Computed values

Q: What does WC+SOC give for Bi2Pt in Fm-3m (remark: doubtful)?
A: The mean Fermi velocity is 6.904 10⁵ m/s.

Q: What does HSE06 give for MgZr3 in I4/mmm (remark: doubtful)?
A: The mean Fermi velocity is 2.781 10⁵ m/s.

Task: estimate the LDA result for AuCa2In in P4/mmm (remark: doubtful).
Answer: mean Fermi velocity 5.174 10⁵ m/s

Q: What does LDA give for C2CoLu in Amm2 (+0.75% shear strain between [001] and [010]) (remark: doubtful)?
A: The mean Fermi velocity is 2.513 10⁵ m/s.

Q: What does GGA-PBEsol give for AgCd2Pt in P4/mmm (remark: doubtful)?
A: The mean Fermi velocity is 9.684 10⁵ m/s.

Task: estimate the v2-sregTM result for hexagonal PdTe (+2.4% uniaxial strain along [1-100]) (remark: doubtful).
Answer: mean Fermi velocity 5.534 10⁵ m/s

Task: estimate the HSE06 result for L12 Au3Ni in Pm-3m (remark: doubtful).
Answer: mean Fermi velocity 8.610 10⁵ m/s

Q: What does LDA (VWN) give for RuCuGa2 in P4/mmm (on the lattice of RuIrGa2) (remark: doubtful)?
A: The mean Fermi velocity is 5.244 10⁵ m/s.

Q: What does r2SCAN-L give for LaSr in P-3m1 (remark: doubtful)?
A: The mean Fermi velocity is 1.837 10⁵ m/s.

Task: estimate the r²SCAN result for IrMo2Rh in Pmmm.
Answer: mean Fermi velocity 6.521 10⁵ m/s, Drude plasma energy (mean over directions) 7.178 eV and resistivity times mean free path, ρλ (mean over directions) 7.717 10⁻¹⁶ Ω m²

Q: What does HSEsol give for AlGeMn2 in I4mm (+2% uniaxial strain along [110])?
A: The mean Fermi velocity is 3.725 10⁵ m/s, the energy relative to the unstrained cell is 4.903 meV/atom and the uniaxial stress, positive in tension is 6.115 GPa.

Q: What does HSE06 give for RuTaVW in F-43m (remark: doubtful)?
A: The mean Fermi velocity is 3.506 10⁵ m/s.

Task: estimate the r2SCAN+D3(BJ)-ATM result for AgBaSrZn in R3m (remark: doubtful).
Answer: mean Fermi velocity 3.872 10⁵ m/s

Q: What does GGA-PBEsol give for 4H-Cu in P63/mmc (remark: doubtful)?
A: The mean Fermi velocity is 9.657 10⁵ m/s.

Task: estimate the HSE06 result for GaHf2In in P4/mmm (remark: doubtful).
Answer: mean Fermi velocity 6.039 10⁵ m/s

Task: estimate the revTPSS result for PdAg2 in P-3m1 (remark: doubtful).
Answer: mean Fermi velocity 7.754 10⁵ m/s

Task: estimate the LDA result for AuCdNi2 in P4/mmm.
Answer: mean Fermi velocity 2.749 10⁵ m/s

Q: What does LDA give for ScSr2 in I4/mmm?
A: The mean Fermi velocity is 1.288 10⁵ m/s, the shear modulus (Hill average) is 13.52 GPa, the Young's modulus (Hill average) is 34.28 GPa, the elastic constant C11 is 39.14 GPa, the elastic constant C12 is 15.25 GPa and the elastic constant C13 is 21.17 GPa.

Task: estimate the r2SCAN+rVV10 result for Ag2CuIn in I4/mmm (remark: doubtful).
Answer: mean Fermi velocity 12.30 10⁵ m/s

Q: What does r²SCAN give for hexagonal close-packed Ba (started as hcp) (remark: doubtful)?
A: The mean Fermi velocity is 2.397 10⁵ m/s.

Q: What does GGA-PBEsol give for hcp Pt?
A: The mean Fermi velocity is 3.579 10⁵ m/s.

Task: estimate the HSE06 result for CNb2 in P-3m1 (remark: doubtful).
Answer: mean Fermi velocity 3.600 10⁵ m/s

Q: What does GGA-PBEsol give for SZr in P4/nmm (remark: doubtful)?
A: The mean Fermi velocity is 5.092 10⁵ m/s.

Task: estimate the r2SCAN+SOC result for α-CTa2 (remark: doubtful).
Answer: mean Fermi velocity 3.766 10⁵ m/s